Simulation summary

Task: estimate the vdW-DF2 result for Hf-site Bi in monoclinic hafnium molybdate [No. 15] (1 in 4) (remark: doubtful: it includes the strain energy of another functional's geometry).
Answer: ΔE_sub 8.86 eV

Q: What does r2SCAN+rVV10 give for a (10-10) slab of SrIn₅ [No. 191] (17.9 Å film)?
A: The density of states within about 0.2 eV of the Fermi energy is 0.555 states/eV per atom.

Q: What does DD-r2SCANH give for Pd substituting for Sc in wolframite-type ScTaO4 [P2/c] (1 in 4)?
A: The calculated energy of the lowest unoccupied state relative to the highest occupied state is 1.950 eV, the total spin magnetic moment of the cell is 1 μ_B and the largest on-site spin moment is 0.684 μ_B.

Q: What does r2SCAN+D3(BJ) give for a 2D sheet of Hf₃Ti₂Se₈Te₂ [No. 8] (2 layers) (remark: doubtful)?
A: The E_vac − E_F is 5.24 eV.